First-principles data

1. Rh4AgZn5 (P4/mmm, tetragonal): r2SCAN meta-GGA lightness (L*) 79, CIE 1976 a* coordinate -2, CIELAB b* 2, metric chroma C*ab 2
2. SrCaAu10 (Pmmm): r2SCAN meta-GGA electronic DOS at the Fermi energy 0.30 per eV per atom
3. Sc2GaTe (Cmcm, orthorhombic): r2SCAN meta-GGA formation energy -1.0 eV per atom
4. Ca2MgCr2O8·2H2O (P-1, triclinic): r2SCAN+U electron effective mass along an axis tilted 11 degrees from [011] 4.3 m₀, electron effective mass along an axis tilted 4 degrees from [110] 9.3 m₀, electron effective mass along an axis tilted 16 degrees from [1−11] 43 m₀
5. Ca8AuAs5 (I-4, tetragonal): r2SCAN+rVV10 atomic volume 25 A^3/atom
6. CaVBr4 (C2/m, monoclinic): r2SCAN+U+rVV10 in-plane electron effective mass 2.4 m₀, electron DOS mass mde 9.8 m₀, conduction-band effective DOS at room temperature 7.6e+20 cm⁻³, E(next same-spin CB) − E(lowest CB) 0.03 eV, hole effective mass mh* 6.3 m₀, intralayer hole effective mass 5.9 m₀
7. C8H12ClN3O3S (P2_1, monoclinic): HSE06 hybrid DFT computed energy band gap 4.0 eV
8. Mg3RhIn3Ge2 (P-62m, hexagonal): r2SCAN meta-GGA EFG tensor eigenvalue Vzz for Mg -1.05 ×10²¹ V/m², EFG asymmetry parameter η at the Mg site 0.32, absolute value of the nuclear quadrupole coupling constant of magnesium 5.05 MHz, frequency of the uppermost Mg NQR line 1.49 MHz, EFG tensor eigenvalue Vzz for Rh 6.49 ×10²¹ V/m², EFG asymmetry parameter η at the Rh site 0.00
9. CsYZnCl6 (P312): r2SCAN+rVV10 electron DOS mass mde 0.99 m₀, conduction-band effective DOS at room temperature 2.5e+19 cm⁻³, E_CB2 − E_CB1 0.96 eV, hole effective mass mh* 9.0 m₀, mdh* 13 m₀, Nv at room temperature 1.2e+21 cm⁻³
10. RbFeBP2O8(OH) (P2_1/c, monoclinic): r2SCAN+U H–O nearest-neighbor distance 0.96 angstrom, B–O nearest-neighbor distance 1.46 angstrom, P–O nearest-neighbor distance 1.52 angstrom, Fe–O nearest-neighbor distance 1.95 angstrom, Rb–O nearest-neighbor distance 2.93 angstrom
11. BaMnRuP2 (I-4m2, tetragonal): r2SCAN meta-GGA (remark: metallic, and in good metals electrons carry most of the heat) bulk/shear modulus ratio 1.73, speed of sound (longitudinal) 4.98 km s⁻¹, shear wave velocity 2.85 km s⁻¹, average sound velocity 3.17 km s⁻¹, Debye temperature 349 K, minimum lattice thermal conductivity 0.82 W m⁻¹ K⁻¹
12. Ba3Y2WO9 (Immm): r2SCAN meta-GGA energy spacing of the two uppermost valence bands 0.35 eV